{"compound": "surface of dried amorphous SiO₂, with exposed Si atoms under strain and 1.4 free OH per square nanometre", "system": "O atom (in C5H9O2; bonded to C, and to Si of the surface) of reacted tBuCOOH (split into C5H9O2 (on Si) and H (on O)), θ = 0.69 nm⁻²", "method": "r2SCAN on r2SCAN+rVV10 geometries", "remark": "one small patch, and a learned potential made the glass; the surface is metastable, as it has a lower form; other products may be lower", "Bader charge of O (ground state) [e]": -1.38, "Bader charge of O (with the core hole, counting its charge) [e]": -0.79, "adsorbate's gain of Bader electrons with the core hole (which overstates the charge transfer)": 0.14}